compound, symmetry, functional, net magnetization [μB per atom]
HgTeSe2, "P21/c, #14", r²SCAN+rVV10, 0.00